DFT results

monoclinic hafnium(IV) oxide, Te_O, 3-fold Hf-coordinated O site, mean distance 2.08 Å, total magnetic moment 0 μB for q = 0 and 1 μB for q = -1 | HISS (remark: from an extrapolated curve; such barriers missed their lab check, and real ones can be far lower) | classical activation energy for electron capture at charge 0, from the CC diagram: 0.05 eV | non-radiative electron-capture barrier by Marcus theory, starting from charge state 0: 0.06 eV
beta-trisilicon tetranitride, Ir_Si, M_tot = 0 μ_B at q = +1, M_tot = 1 μ_B at q = 0 | r2SCAN (remark: such barriers missed their lab check, and real ones can be far lower) | classical hole-capture energy barrier from the crossing of the configuration-coordinate curves, initial charge 0: 0.11 eV | hole capture barrier from Marcus theory (initial charge state 0): 0.08 eV